{"formula": "doubly H-occupied O vacancy in amorphous indium gallium zinc oxide (In:Ga:Zn = 3:1:1)", "xc": "HSE06 (relaxed in HSE06)", "remark": "a learned potential made the glass; not checked against measurements", "site-to-site variation (standard deviation) of the lowest single-step migration energy, H moving among metals at charge 0 [eV]": 0.31, "standard deviation over sites of the lowest single-jump migration barrier (two metal–H to one metal–H plus OH, charge 0) [eV]": 0.38}